Simulation summary

* gas-phase reaction Hf(NMe2)3(OEt) → Hf(NMe2)2(OEt) + NMe2: a collision-limit estimate on r²SCAN-D4//PBE0-D3(BJ) (remark: not checked against measurements) common logarithm of an upper bound on the high-pressure-limit rate constant in s⁻¹ at 200 °C -20.5, common logarithm of an upper bound on the high-pressure-limit rate constant in s⁻¹ at 300 °C -13.5, common logarithm of an upper bound on the high-pressure-limit rate constant in s⁻¹ at 400 °C -8.6
* gas-phase ion-pair formation e⁻ + PPhCl2 → PCl2⁻ + Ph⁺ + e⁻: ωB97M-V//ωB97X-D3(BJ) (remark: not checked against measurements) reaction threshold energy from thermochemistry at 0 K 9.91 eV
* benzene adsorbed on hydroxylated α-Al2O3(0001), with 15.3 bridging OH per nm², non-dissociative adsorption, θ = 0.73 nm⁻²: rev-vdW-DF2//r²SCAN+rVV10 (remark: not checked against measurements) electronic adsorption energy ΔE_ads, exothermic negative -0.42 eV
* HfC [Fm-3m], H trapped at a vacancy of C, H next to 6 Hf: r2SCAN q_Bader(H) -0.73 e, Bader atomic volume of hydrogen 8.2 Å^3
* *NH2NH → *NH2N + *H over Ru(0001): rev-vdW-DF2 (remark: not checked against measurements) reaction energy at infinite separation of the adsorbed species -0.19 eV
* Sn in place of one Ni atom 4.0 Å below the ferromagnetic Ni(111) surface: RPBE on rescaled rev-vdW-DF2 geometries (remark: the same calculation in rev-vdW-DF2 missed its lab check on pure metals) substitution energy (Sn taken from solid α-Sn, Ni returned to ferromagnetic solid Ni) 0.05 eV
* a-InGaZnO4 at a low density of 4.75 g/cm³, Zn atom (bonded to 3 O at 1.86 to 1.90 Å), non-defective cell, melt-quench realization 2: LAK on r²SCAN geometries (remark: such values missed their lab check; a learned potential made the glass) ⁶⁷Zn NMR quadrupolar coupling parameter C_Q 53.6 MHz
* gas-phase dissociative ionization e⁻ + Ta(NtBu)Br2 → Ta(NtBu)Br + Br⁺ + 2 e⁻: B2GP-PLYP-D3(BJ)//ωB97X-D3(BJ) (remark: not checked against measurements; a ground state's spin is unsure) reaction threshold energy from thermochemistry at 0 K 16.42 eV
* β-Si3N4 [P63/m, no. 176], As substitutional on N, charge -1, spin 1/2, on the N site with 3 Si at a mean 1.74 Å, about C1 symmetry, nucleus: Si with 4 N at 1.70 to 1.73 Å, 4.75 Å from the atom with the most spin: DD-PBE0 on HSE06 geometries (remark: this charge is never the stable one) site spin magnetisation (Voronoi-cell integration) 0.018 electrons
* (2×1)-reconstructed silicon (100) surface with one bromine atom bonded to each dimer atom, one impact of a neutral 15 eV Ar atom, incident along the normal, on a line that passes 0.93 Å from Br 2.1 Å above the top and 0.70 Å from Si at the top, slab at 0 K: RPBE on r²SCAN geometries (remark: not checked against measurements; one trajectory, not a mean) residual energy change ΔE (relaxed slab and departed species at rest minus unperturbed slab and free projectile) 3.44 eV
* B1-phase AlN with Zr occupying 6.25% of the cation sites and 2.08% of the cation sites vacant for charge compensation, σ = 0, single SQS configuration, Al44Zr3N48: r²SCAN+rVV10 volume per cation site 17.06 Å^3
* Zr-site Mn in free-standing 1T-ZrSe2 single layer: HSE06 (remark: such values missed their lab check) (0/-1) defect level above the top of the valence band 0.40 eV, (0/-1) defect level below the bottom of the conduction band 0.80 eV, CTL (0/-1) w.r.t. vacuum -5.78 eV, (-1/-2) defect level above the top of the valence band 0.89 eV, (-1/-2) defect level below the bottom of the conduction band 0.32 eV, CTL (-1/-2) w.r.t. vacuum -5.29 eV
* the Σ5 (310)[001] symmetric tilt grain boundary in bcc Fe: PBEsol (remark: not checked against measurements) work of separation per unit area 4.36 J m-2
* MoOBr2 on the Mo/Si-terminated (110) surface of tetragonal MoSi2: RPBE//rev-vdW-DF2 (remark: the same calculation in rev-vdW-DF2 missed its lab check on binding energies) Gibbs free energy change on adsorption (harmonic) at 200 °C and 10 Pa -1.40 eV, Gibbs free energy change on adsorption (harmonic) at 300 °C and 10 Pa -1.08 eV, Gibbs free energy change on adsorption (harmonic) at 400 °C and 10 Pa -0.77 eV
* the gas-phase insertion PtCl2(CO)2 + SiH2 → Pt(SiH2Cl)Cl(CO)2: ωB97X-D3(BJ) Hirshfeld charge on Pt in the product 0.20 e, Hirshfeld charge on Si in the product 0.18 e
* alpha-quartz SiO2, F substitutional on O neighboring a F substitutional on O, charge -1, spin 1/2, about C1 symmetry, nucleus: F with 1 Si at 1.58 Å, part of the defect, 3.09 Å from the atom with the most spin: HSE06 (remark: this charge is never the stable one; in a test radical the isotropic part was over 25% off the all-electron value) principal value of A(¹⁹F) with the smallest magnitude -0.93 MHz, middle-magnitude ¹⁹F HFC tensor principal component 1.59 MHz, principal value of A(¹⁹F) with the largest magnitude -1.79 MHz, core-electron contribution A_1c to the ¹⁹F Fermi contact term -0.04 MHz
* bixbyite In2O3 [Ia-3, no. 206], Zn substitutional on In neighboring the In vacancy, charge -1, spin 1/2, on the In site with 6 O at a mean 2.18 Å and the In site with 6 O at a mean 2.19 Å, about C1 symmetry, nucleus: In with 5 O at 2.09 to 2.20 Å, 3.36 Å from the atom with the most spin: HSE06 (remark: the isotropic part lacks core polarization) ¹¹⁵In isotropic hyperfine constant -30.6 MHz, ¹¹⁵In dipolar hyperfine coupling T (A∥ = A_iso + 2T) 1.58 MHz
* gaseous TaF5(OMe2)⁻, doublet, anion of: (dimethyl ether)pentafluorotantalum: ωB97X-D3(BJ) θ_max(F–Ta–O) 176 deg
* MoAl5 [R-3c, no. 167], off-stoichiometric, +0.2 at.% Mo: PBEsol + dilute-defect thermodynamics (remark: the same calculation in r2SCAN missed its lab check on diffusion in compounds) effective activation energy for Al-vacancy-mediated diffusion in the basal plane at 300 °C (formation + migration) 1.00 eV, effective activation energy for diffusion in the basal plane via the Al antisite-vacancy pair at 300 °C (formation + migration) 9.82 eV, effective activation energy for diffusion in the basal plane via the Mo antisite-vacancy pair at 300 °C (formation + migration) 2.11 eV, E_a,eff(Al_i, basal, 300 °C), formation + migration 5.11 eV
* bare Ir(111) surface, surface Ir atom (bonded to 9 Ir, and to Cl of the adsorbate; level with the adsorbate-free surface's top heavy atom; one of 3 alike) beside reacted HCl (split into Cl (on Ir) and H (on Ir)), adsorbate coverage of 0.98 per nm²: RPBE ΔSCF on r²SCAN+rVV10 geometries (remark: other products may be lower) binding energy of the Ir 4f7/2 photoemission line (zero at the Fermi level, calibrated using one measured line) 60.45 eV, Ir 4f7/2 core-level shift with respect to the substrate line -0.36 eV
* SiF4 on clean RuAl(110), coverage 1.00 per nm², reacted: split into SiF3 (on Ru) and F (on Al and Ru), 1 Si-F bond opened: r²SCAN+rVV10 (remark: this method missed its lab check; other products may be lower) energy of reactive adsorption from the gas phase, negative for exothermic adsorption -0.96 eV
* a Ga dangling bond (backed by three N) near the interface of Al2SiO5 on GaN(0001), 0.9 Å into the GaN from interface 1, the Ga face, (0001), of GaN against Al2SiO5, total charge 0, reaction: Ga• + H2 → Ga-H + H: r²SCAN+rVV10 (remark: one path at one site in one model; the released atom ends up bonded, not free; not checked against measurements) E_a,fwd 0.60 eV
* pristine Mo(110), reaction GaMe3 → GaMe2* + Me* (GaMe3 = trimethylgallium) at a full inhibitor layer of aniline (bound by aniline → C6H6N* + ½ H2; 2.6 per nm²), supercell area of 1.54 nm²: rev-vdW-DF2//r²SCAN+rVV10 (remark: not checked against measurements; its electronic state is in doubt; the inhibitors move aside, over an unknown barrier) energy of the adsorbed products relative to the separated reactants 0.57 eV
* wurtzite AlN [P63mc], interstitial Fe, charge +2, no free-carrier scattering, averaged over directions: PBEsol (partly with r²SCAN force constants) + T-matrix and Boltzmann transport (remark: the same calculation in r2SCAN missed its lab check on dopants that give free carriers; the defect's scattering is probably a little low) defect concentration for a 10% reduction in lattice thermal conductivity at 300 K 8.1e+18 per cm³, defect concentration for a 50% reduction in lattice thermal conductivity at 300 K 9.7e+19 per cm³
* initially bare InP(110), after adsorbing 10.9 F per nm², 1.47 nm² cell: r²SCAN+rVV10 (remark: a rebuilt layer, which a real surface needn't reach; from a provisional projection) mean ICOHP for F-P pairs where the added F binds to 1 P -9.40 eV, ⟨ICOBI⟩(F–P), added F, CN_P = 1 0.64
* (Ca, Si)-codoped w-AlN with Ca on 16.7% and Si on 16.7% of cation sites, single-domain (0001) epitaxial film, 0% biaxial strain, alloy modeled by one Al32Ca8Si8N48 SQS: LDA (remark: the same calculation in r2SCAN+rVV10 missed its lab check) effective d33 of a film clamped by its substrate, along the film normal 4.54 pm/V
* Cu2O(100) with 5.6 bridging OH per nm² (a model of copper's native oxide), reaction HfCl4 → HfCl3* + Cl* at a full inhibitor layer of butanethiol (bound by BuSH + OH* → C4H9S* + H2O; 5.6 per nm²), less one molecule per cell,, 1.43 nm² cell, gas at 10 Pa: transition-state theory on rev-vdW-DF2//r²SCAN+rVV10 (remark: not checked against measurements; from a constrained structure, not a true saddle; the top may be a constrained point on the way into the layer; with estimated vibrations) log10 of the rate constant from the adsorbed state in s⁻¹ at 250 °C 2.4
* CuAl2 [I4/mcm], Hf on Al's site, rich limits set by the pure elements or spontaneous vacancies, ignoring other compounds: RPBE on r²SCAN geometries (remark: not checked against measurements) Hf impurity formation energy in the Cu-rich limit, referenced to bulk Hf -0.56 eV, Hf impurity formation energy in the Al-rich limit, referenced to bulk Hf -0.33 eV
* gas-phase dissociation MoCp2(NH2)⁺ → MoCp(NH2) + Cp⁺: ωB97M-V//ωB97X-D3(BJ) (remark: not checked against measurements) E_diss at 0 K 6.65 eV
* TiO2 (anatase, 8 f.u.) with Ti partially replaced by 2 Al and 2 Ta, relaxed to zero stress, lowest-energy configuration sampled, SG C222: r²SCAN+rVV10 (remark: not checked against measurements) effective coordination number (ECoN) of Ta 6, largest Ta displacement magnitude u_max from ideal positions 0.00 Å, average bond length d_av of Al 1.904 Å, shortest bond distance involving aluminum 1.887 Å, effective coordination number (ECoN) of Al 6, largest Al displacement magnitude u_max from ideal positions 0.00 Å
* CuHf4Si4 [C2/m, no. 12], r2SCAN-relaxed structure, b < c < a: r²SCAN+SOC ratio λ/⟨σ⟩ of mean free path to direction-averaged conductivity (constant λ) 21.7 ×10⁻¹⁶ Ω m²
* bare Ag(111), ordered monolayer of the thiol C6H6S (R-SH → RS* + ½ H2, R = phenyl), 3.47 molecules per nm², 1 per cell: BEEF-vdW on rev-vdW-DF2 geometries (remark: not checked against measurements) work function of the bare surface 4.68 eV